First-principles data

With r2SCAN, we obtain for IrO2 (P4_2/mnm) (rutile structure, uniaxial tensile stress along [001]) (remark: run without spin, though a magnetic state lies lower at the highest stress; past the first instability in r2SCAN) a min. Ir-O distance at max. stress (neighbors defined at zero strain) of 1.93 Å and a length of the longest original Ir–O bond at the stress maximum of 2.18 Å.